boron nitride in F-43m, Cr dopant on a B site, charge 0, spin 3/2, about C2v symmetry, nucleus: N with 3 B at 1.49 to 1.53 Å and 1 Cr at 1.81 Å, 1.81 Å from the atom with the most spin, mean of 2 alike | r²SCAN on HSE06 geometries | e²Qq/h (¹⁴N): -2.47 MHz | spin-up minus spin-down electron count in the atom's Voronoi cell: 0.062 electrons